perovskite YVO3 in No. 62
functional: r2SCAN+U+rVV10
bulk modulus: 202 GPa

kutnohorite CaMn(CO3)2
functional: DFT-r2SCAN
bulk modulus: 96 GPa